Simulation summary

alpha-aluminum oxide (R-3c, no. 167), substitutional Ge impurity at the Al site, charge -2, spin 1/2, about C3 symmetry, nucleus: Ge with 3 O at 2.05 Å, part of the defect and with the most spin by HSE06 (remark: this charge is never the stable one) => ⁷³Ge NQCC (eQV_zz/h) 155 MHz, asymmetry parameter of the electric-field-gradient (EFG) tensor 0.00, N↑ − N↓ in the atom's Voronoi cell 0.553 electrons, atomic s spin population ρs (PAW sphere) 0.005 electrons, site-projected net spin of p character (PAW sphere) 0.391 electrons, atomic d spin population ρd (PAW sphere) 0.004 electrons